Simulation summary

[r²SCAN+rVV10] SiO2(101) (α-cristobalite, 4.9 single silanols/nm²), band of the antisymmetric Si-O stretch of O bonded to two Si (one mode per cell) at the reacting site before the step O-SiMe3* + AlMe2(OiPr) → O-AlMe(OiPr)* + SiMe4 (earlier: SiMe3(NMe2) binds at O-H and loses NMe2 as HNMe2), in-plane cell area of 1.6 nm² (remark: such values missed their lab check in r2SCAN+rVV10): harmonic wavenumber = 1085 cm-1, harmonic wavenumber with D in place of H = 1085 cm-1
[rev-vdW-DF2] (0001)-oriented α-Al2O3 with a hydroxylated surface (15.3 bridging OH sites/nm²), band of the bend of OH bonded to two Al (the highest in wavenumber of 3 such; one mode per cell) at the reacting site before the step O-H* + SiPh(OMe)3 → O-SiPh(OMe)2* + MeOH, in-plane cell area of 1.4 nm² (remark: such values missed their lab check in r2SCAN+rVV10): harmonic wavenumber = 914 cm-1
[rev-vdW-DF2] amorphous InGaZnO4 slab bearing 6.9 OH per square nanometer of surface, band of the Ga-O stretch of OH bonded to Ga (the lower in wavenumber of 2 such; one mode per cell) at the reacting site before the step O-H* + TiCl4 → O-TiCl3* + HCl, in-plane cell area of 1.2 nm² (remark: such values missed their lab check in r2SCAN+rVV10; one small patch, and a learned potential made the glass): harmonic wavenumber = 585 cm-1
[rev-vdW-DF2] Si0.5Ge0.5(100) surface with OH on the dimer Si and H on the dimer Ge, in a zigzag pattern along each row, band of the Hf-O stretch of O bonded to Hf and Si (mixed with the motion of the slab's own bonds; one mode per cell) at the reacting site after the step O-H* + Hf(NMe2)4 → O-Hf(NMe2)3* + HNMe2, in-plane cell area of 1.2 nm² (remark: one random arrangement of the alloy; the product may have lower forms): harmonic wavenumber = 436 cm-1
[r2SCAN meta-GGA] wurtzite gallium nitride (space group P6_3mc, #186), substitutional F on the N site next to substitutional Ca on the Ga site, charge +1, Cs symmetry, local vibrational mode: the only one, mainly a stretch of Ca-F, in a phonon gap (remark: its lab check passed, but had no case like this): harmonic wavenumber = 413 cm-1, harmonic wavenumber (⁴⁴Ca in place of ⁴⁰Ca at a Ca 2.21 Å from the defect's F) = 408 cm-1
[rev-vdW-DF2] Ru(0001), with a quarter layer of O in hcp hollows (2×2), band of the torsion of CH3 bonded to three Ru (one mode per cell) at the reacting site after the step AlMe3 → AlMe2* + Me*, 1.0 nm² cell (remark: such values missed their lab check in r2SCAN+rVV10; the product may have lower forms): harmonic wavenumber = 343 cm-1
[DFT (PBEsol)] amorphous HfO2 slab bearing 6.7 OH per square nanometer of surface, band of the bend of OH bonded to two Hf (mixed with the bend of OH bonded to Hf and Mo; the 3rd highest in wavenumber of 4 such; one mode per cell) at the reacting site after the step O-H* + MoO2Cl2 → O-MoO2Cl* + HCl, in-plane cell area of 1.2 nm² (remark: such values missed their lab check in r2SCAN+rVV10; one small patch, and a learned potential made the glass; the product may have lower forms): harmonic wavenumber = 729 cm-1
[PBEsol at r²SCAN's lattice] calcium fluoride (space group Fm-3m, #225), interstitial H atom, charge -1, Oh symmetry, local vibrational mode: the only one, 3-fold degenerate: harmonic wavenumber = 914 cm-1
[HSE06 hybrid DFT] hexagonal boron nitride, interstitial H atom next to substitutional Be on the B site, at the measured lattice, charge 0, Cs symmetry, local vibrational mode: the only one, mainly a stretch of N-H: harmonic wavenumber = 3346 cm-1
[r²SCAN+rVV10] clean Ir(111) surface, band of the Ir-H stretch of IrH bonded to 9 Ir (one mode per cell) at the reacting site after the step OH* → O* + H* (earlier: OH is adsorbed alone), in-plane cell area of 1.0 nm² (remark: such values missed their lab check in r2SCAN+rVV10; the product may have lower forms): harmonic wavenumber = 2199 cm-1, anharmonic wavenumber (Morse estimate) = 2116 cm-1, harmonic wavenumber with D in place of H = 1559 cm-1
[DFT (PBEsol)] H-terminated Si(100)-(2×1) (one H per dimer atom), band of the rock of CH2 bonded to two C (mixed with the rock of CH3 bonded to C; one mode per cell) at the reacting site after the step Si-H* + Ru(EtCp)(dmpd) → Si-Ru(EtCp)* + Hdmpd (dmpd = 2,4-dimethylpentadienyl), in-plane cell area of 1.2 nm² (remark: the product may have lower forms): harmonic wavenumber = 751 cm-1
[rev-vdW-DF2] Ge(100)-(2×1):H,SH (one of each per dimer, SH at the same end of every dimer in a row), band of the torsion of SH bonded to Ge (one mode per cell) at the reacting site before the step S-H* + HfCl4 → S-HfCl3* + HCl, in-plane cell area of 1.3 nm²: harmonic wavenumber = 308 cm-1
[PBEsol at r²SCAN's lattice] ordered Hf0.5Zr0.5O2 (space group Pc, #7), substitutional N on the O site next to substitutional Mg on the Hf site, polar orthorhombic phase, Hf and Zr in alternate (001) planes, charge +2, at a 3-fold site of O, C1 symmetry, local vibrational mode: the highest of 2 (remark: its lab check passed, but had no case like this): harmonic wavenumber = 1120 cm-1
[r2SCAN meta-GGA] zinc-blende gallium phosphide, substitutional O on the P site next to substitutional Cd on the Ga site, charge 0, C3v symmetry, local vibrational mode: the only one, in a phonon gap (remark: its lab check passed, but had no case like this): harmonic wavenumber = 291 cm-1, harmonic wavenumber (64-site cell, one k-point) = 289 cm-1, harmonic wavenumber (¹⁸O in place of ¹⁶O at the defect's O) = 278 cm-1
[r2SCAN meta-GGA] 2H-tungsten disulfide (space group P6_3/mmc, #194), substitutional C on the S site, 2H polytype, at the measured lattice, charge -2, C3v symmetry, local vibrational mode: the 3rd highest of 3, mostly of atoms other than the defect's C, in a phonon gap (remark: its lab check passed, but had no case like this): harmonic wavenumber = 195 cm-1
[r²SCAN+rVV10] β-Si3N4(0001) covered with NH2 (6.0 nm⁻²) and NH (6.0 nm⁻²), band of the N-H stretch of weakly hydrogen-bonded NH bonded to two Si (2 modes per cell) at the reacting site before the step Ru(dmbd)(CO)3 → Ru(dmbd)(CO)2* + CO (dmbd = 2,3-dimethylbutadiene), in-plane cell area of 1.5 nm² (remark: such values missed their lab check in r2SCAN+rVV10): harmonic wavenumber (intensity-weighted mean) = 3394 cm-1, harmonic wavenumber with D in place of H = 2479 cm-1